DFT results

We ran DFT-LDA on zb-ZnS:Ca with Ca on 4.17% of cation sites (σ = 0, single SQS configuration, Zn46Ca2S48) (remark: not checked against measurements) and found that its ΔE relative to wurtzite is -4.3 meV per formula unit. We ran HSE06 on r2SCAN+rVV10 geometries on zinc blende ZnO co-doped with 25% Li and 25% In on the cation sites (σ = 0, single SQS configuration, Zn24Li12In12O48) (remark: not checked against measurements) and found that its ΔE relative to wurtzite is 39.3 meV per formula unit. We ran DFT (PBEsol) on layered hexagonal (held flat) ZnO with Na on 4.17% of the cation sites and Al on 4.17% of the cation sites (stress-free, one quasi-random Zn44Na2Al2O48 cell) (remark: not checked against measurements) and found that its ΔE relative to wurtzite is 108.1 meV per formula unit. When ZnO with 2.08% of anion sites occupied by Se, in the layered hexagonal form held flat (fully relaxed Zn48O47Se supercell) is calculated with DFT-LDA (remark: not checked against measurements), the ΔE relative to wurtzite is 134.3 meV per formula unit. When zinc and silicon co-doped Al0.75Sc0.25N, rocksalt phase, at 4.17% and 4.17% of the cation sites, respectively (σ = 0, single SQS configuration, Al32Sc12Si2Zn2N48) is calculated with DFT (PBEsol) (remark: the same calculation in r2SCAN+rVV10 missed its lab check), the ΔE relative to wurtzite is 118.2 meV per formula unit. We ran DFT (PBEsol) on layered h-Al0.67Sc0.33N (constrained flat) doped with 2.08 cat.% Hf and with C on 2.08% of the anion sites (σ = 0, single SQS configuration, Al31Sc16HfCN47) (remark: not checked against measurements) and found that its ΔE relative to wurtzite is 42.5 meV per formula unit. When (Na, B) co-doped layered hexagonal ZnO with 4.17% Na and 4.17% B on the cation sites, layers held flat (σ = 0, single SQS configuration, Zn44Na2B2O48) is calculated with DFT (PBEsol) (remark: not checked against measurements), the ΔE relative to wurtzite is 137.1 meV per formula unit. We ran r2SCAN+rVV10 on cation-deficient rocksalt ZnO with 12.5% Sc and 6.25% compensating vacancies on the cation sublattice (σ = 0, single SQS configuration, Zn39Sc6O48) (remark: this method missed its lab check) and found that its ΔE relative to wurtzite is 9.1 meV per formula unit. When chromium-doped GaN, rocksalt phase, doping level 25% of cation sites (σ = 0, single SQS configuration, Ga36Cr12N48) is calculated with DFT-LDA (remark: the same calculation in r2SCAN+rVV10 missed its lab check; a structure has almost no gap, so the k-mesh may be too coarse; an electronic state is unsure), the ΔE relative to wurtzite is 440.0 meV per formula unit. When (Be, Zr) co-doped layered hexagonal AlN with 8.33% Be and 8.33% Zr on the cation sites, layers held flat (σ = 0, single SQS configuration, Al40Be4Zr4N48) is calculated with DFT (r2SCAN) (remark: not checked against measurements), the ΔE relative to wurtzite is 187.5 meV per formula unit. We ran DFT (PBEsol) on layered h-Al0.67Sc0.33N (constrained flat) doped with 8.33 cat.% Ti and with C on 8.33% of the anion sites (σ = 0, single SQS configuration, Al28Sc16Ti4C4N44) (remark: not checked against measurements) and found that its ΔE relative to wurtzite is 27.2 meV per formula unit. When (Na, Ga) co-doped layered hexagonal ZnO with 16.7% Na and 16.7% Ga on the cation sites, layers held flat (σ = 0, single SQS configuration, Zn32Na8Ga8O48) is calculated with DFT (r2SCAN) (remark: not checked against measurements), the ΔE relative to wurtzite is 73.0 meV per formula unit. When rock salt AlN with P on 4.17% of the anion sites (fully relaxed Al48P2N46 supercell) is calculated with HSE06 on r2SCAN+rVV10 geometries (remark: the same calculation in r2SCAN+rVV10 missed its lab check), the ΔE relative to wurtzite is 389.2 meV per formula unit. When planar-constrained hexagonal h-BeO with 41.7% of the cations replaced by Mg (σ = 0, single SQS configuration, Be28Mg20O48) is calculated with r2SCAN+rVV10 (remark: not checked against measurements), the ΔE relative to wurtzite is 165.6 meV per formula unit. When AlN with 8.33% of anion sites occupied by As, in the layered hexagonal form held flat (fully relaxed Al48N44As4 supercell) is calculated with r2SCAN+rVV10 (remark: not checked against measurements), the ΔE relative to wurtzite is 343.5 meV per formula unit. We ran HSE06 on r2SCAN+rVV10 geometries on zinc blende AlN co-doped with 4.17% Sr and 4.17% Si on the cation sites (σ = 0, single SQS configuration, Al44Sr2Si2N48) (remark: not checked against measurements) and found that its ΔE relative to wurtzite is 70.3 meV per formula unit. When zinc blende GaN co-doped with 8.33% Be and 8.33% Ti on the cation sites (σ = 0, single SQS configuration, Ga40Be4Ti4N48) is calculated with DFT (r2SCAN) (remark: not checked against measurements), the ΔE relative to wurtzite is 3.0 meV per formula unit. When magnesium and zirconium co-doped AlN, rocksalt phase, at 25% and 25% of the cation sites, respectively (σ = 0, single SQS configuration, Al24Mg12Zr12N48) is calculated with DFT-LDA (remark: the same calculation in r2SCAN+rVV10 missed its lab check), the ΔE relative to wurtzite is -98.7 meV per formula unit. When zinc blende GaN co-doped with 8.33% Mg and 8.33% Sn on the cation sites (σ = 0, single SQS configuration, Ga40Mg4Sn4N48) is calculated with HSE06 on r2SCAN+rVV10 geometries (remark: not checked against measurements), the ΔE relative to wurtzite is 10.3 meV per formula unit. When zb-AlN:Y with Y on 8.33% of cation sites (σ = 0, single SQS configuration, Al44Y4N48) is calculated with r2SCAN+rVV10 (remark: not checked against measurements), the ΔE relative to wurtzite is 33.2 meV per formula unit. When planar-constrained hexagonal h-BeO with 50% of the cations replaced by Mg (σ = 0, single SQS configuration, Be24Mg24O48) is calculated with DFT-LDA (remark: not checked against measurements), the ΔE relative to wurtzite is 155.5 meV per formula unit. When planar-constrained hexagonal h-BeO with 25% of the cations replaced by Zn (σ = 0, single SQS configuration, Be36Zn12O48) is calculated with r2SCAN+rVV10 (remark: not checked against measurements), the ΔE relative to wurtzite is 264.3 meV per formula unit. We ran r2SCAN+rVV10 on zinc blende AlN co-doped with 12.5% Zn and 12.5% Ge on the cation sites (σ = 0, single SQS configuration, Al36Zn6Ge6N48) (remark: not checked against measurements) and found that its ΔE relative to wurtzite is -7.6 meV per formula unit. We ran r2SCAN+rVV10 on zinc and germanium co-doped AlN, rocksalt phase, at 4.17% and 4.17% of the cation sites, respectively (σ = 0, single SQS configuration, Al44Zn2Ge2N48) (remark: this method missed its lab check) and found that its ΔE relative to wurtzite is 367.0 meV per formula unit.